Compound	System	Method	Remark	Result
Cl-saturated Ge(111) (one Cl bonded to each top Ge atom) after 1.6 Cl per nm² has been adsorbed	reaction HCl(g) → Cl(surface) + 1/2 H2(g), 1.25 nm² cell	rev-vdW-DF2//r2SCAN+rVV10	r2SCAN+rVV10 missed its lab check on metals; a rebuilt layer, which a real surface needn't reach	average ΔE of reaction over the coverage range from zero to the present coverage 0.23 eV
initially bare Si(100), with buckled dimers (p(2×2)), after adsorbing 10.2 I per nm²	reaction 1/2 I2(g) → I(surface), 1.18 nm² cell	HSE06//r2SCAN+rVV10	r2SCAN+rVV10 missed its lab check on metals; a rebuilt layer, which a real surface needn't reach	average ΔE of reaction over the coverage range from zero to the present coverage -1.04 eV; avg. reaction energy, initial coverage 8.5 nm⁻², final coverage as stated -0.31 eV